When a free-standing (100) film of 6 cation layers cut from rutile (P42/mnm) SnO2 (2×1 cell, with 1 × (O replaced by 2 F) on each face per 30 Å² cell) is calculated with r2SCAN+rVV10 (remark: not checked against measurements), the tensile surface stress along the 6.40 Å in-plane lattice vector (compression negative) is 1.67 N/m, the surface stress f⊥ (perpendicular to the 6.40 Å cell edge, positive for tension) is -0.10 N/m and the magnitude of the surface shear stress along the 6.40 Å cell edge is 0.00 N/m.